Calculations on the (100) surface plane of Hf2 N4 Nb1 Zr1 (space group I-4m2) (9.0 Å slab) with HSEsol (remark: doubtful: it includes the strain energy of another functional's geometry) yield an E_surf of 1.77 J/m2.